SnCuRuSc [F-43m, No. 216] was studied in r²SCAN, where its bulk modulus B equals 145 GPa. Within SCAN+rVV10, ordered LuTe0.5S0.5 [R-3m, No. 166] is found to have a volume per atom of 23 Å³/atom. Within GGA-PBEsol, Cs4Se2TeS3 [Cc] (P1 order with 62% unlike pairs) is found to have a direction-averaged hole mass m_h (harmonic mean) of 1.952 mₑ. Within MACE-MPA-0 (machine-learned potential), Rb6O2ClBr [Cmmm, No. 65] is found to have an arithmetic mean of the Voigt and Reuss shear moduli of 9.56 GPa, a VRH Young's modulus of 24.50 GPa, a ν_VRH of 0.281, a longitudinal wave speed c_L in a polycrystal of 3.086 km s⁻¹, a transverse elastic wave velocity in the polycrystal of 1.704 km s⁻¹ and a Debye temperature derived from elastic moduli of 175.8 K. PbCu2SeS2 [Cc, No. 9] (in the Cu2GeSeS2 lattice) was studied in GGA-PBEsol, where its electronic DOS in a window of about ±0.4 eV centered on the Fermi energy equals 0.418 states/eV per atom, its arithmetic mean of the Voigt and Reuss shear moduli equals 11.72 GPa, its VRH Young's modulus equals 33.91 GPa, its ν_VRH equals 0.447, its longitudinal wave speed c_L in a polycrystal equals 4.186 km s⁻¹ and its transverse elastic wave velocity in the polycrystal equals 1.296 km s⁻¹. Within DFT-LDA, Ba3SSe2 [P-3m1, No. 164] is found to have a direction-averaged hole mass m_h (harmonic mean) of 0.447 mₑ, an arithmetic mean of the Voigt and Reuss shear moduli of 25.70 GPa, a VRH Young's modulus of 65.03 GPa, an elastic tensor component C11 of 78.59 GPa and an elastic tensor component C12 of 25.05 GPa. InLa6Ge2 [P-62m, No. 189] was studied in r²SCAN+SOC, where its volume per atom equals 31 Å³/atom. Mg2Be4SeTe5 [Cm, No. 8] (at 2 gigapascals) was studied in GGA-PBEsol (remark: doubtful), where its average electron effective mass equals 0.37 mₑ.